compound	symmetry	system	functional	remark	result	measured
La₃SbN	Pnma	-	r2SCAN	-	E_f -1.2 eV per atom	-
Ca2TbAu2As2	R-3m	-	r2SCAN	4f levels left out	calculated energy band gap 0.0 eV	-
ScWC₂	P6₃/mmc	-	r2SCAN	-	K_0 268 GPa	-
NaLi₂As	Fm3̄m	-	G0W0 with spin-orbit coupling	-	calculated energy band gap 2.3 eV	-
YPt₂B(112̄3) slab	P6₂22	-	r2SCAN	-	E_surf 1.9 J/m2	-
In₄Sn₃O₁₂	P1̄	-	r2SCAN	-	density ρ 7.23 g/cc; energy relative to competing phases 39 meV atom⁻¹; cohesive energy per atom 4.63 eV per atom	In4Sn3O12 (rhombohedral, R-3): density = 7.303 g/cm³ (calculated from X-ray cell)
KBa₃SbTe₂	Cc	neutral tellurium vacancy defect, tellurium chemical potential at its upper limit	r2SCAN+rVV10	-	energy of formation 4.6 eV	-
Ti₃Au₂C₂	R3̄m	-	r2SCAN	-	calculated energy band gap 0.0 eV	-
RhSn12Ge2SbO32	Fmmm	-	HSE06	-	average volume per atom 12 Å3/atom	-
Na₂CrO₃(0 2 1) slab	Cc	-	r2SCAN	may be polar	E_surf 0.7 J/m2	-
Na3Al2H9	P63/m	(10-10) surface	r2SCAN+rVV10	about 1.6 eV more on a face of like energy	semilocal ionization energy 4.30 eV; electron affinity χ from a semilocal functional 1.23 eV	-
Cu₃PO₄	I4̄2m	-	r2SCAN	-	average volume per atom 11 Å3/atom	-
C49O	R3m	(11-20) surface	r2SCAN	-	work function 5.3 eV	-
In₃₁MoO₃₂	P4mm	-	r2SCANh	-	E_f -1.5 eV per atom	-
NbNi₄IrCuTe₂(0 0 1) slab	I4̄m2	ISPIN = 1	r2SCAN	-	E_surf 0.3 J/m2	-
ordered Sb₂Te₀.₅Se₂.₅	Pmn2₁	-	r2SCAN+rVV10	-	G 13 GPa; elastic modulus 35 GPa	-